First-principles data

We ran HISS on barium calcium scandium antimonide (Ba2CaScSb2) [P-4m2, No. 115] and found that its volume is 35 Å³ per atom.